| compound | system | functional | remark | result |
|---|---|---|---|---|
| TaF$_{5}$ adsorbed on the hydrogen-terminated Si$_{0.5}$Ge$_{0.5}$(100) surface with a (2×1) dimer reconstruction and a single H on each dimer atom | adsorbed as the whole molecule, 0.82 per square nanometre | r2SCAN+rVV10 | one random arrangement of the alloy | minimum Ta-H distance between adsorbate Ta and surface H 2.10 Å; largest Ta-F bond length change upon adsorption 0.049 Å |
| Ta(NtBu)(NMe2)3 adsorbed on α-cristobalite SiO2(101) with 4.9 single silanols per nm² | adsorbed as the whole molecule, 0.61 per square nanometre | r2SCAN+rVV10 | at best metastable, as a reacted form is lower in r2SCAN+rVV10 | minimum Ta-H distance between adsorbate Ta and surface H 2.63 Å; d$_{min}$(H···N) for O-H···N hydrogen bonds donated by the surface 1.66 Å; largest Ta-N bond length change upon adsorption 0.031 Å; largest C-N bond length change upon adsorption 0.019 Å |